DFT results

Within r2SCAN+rVV10, monoclinic La₂AtBr₅ (No. 6) is found to have an electrons per atom (filled shells, La 5d) of 1.7, an electrons per atom (filled shells, La 4f) of 0.2, a band centre from the valence band top (filled shells, La 4f) of -1.49 eV, an electrons per atom (filled shells, At 6p) of 5.2, a band centre from the valence band top (filled shells, At 6p) of -0.92 eV and an electrons per atom (filled shells, Br 4p) of 5.4.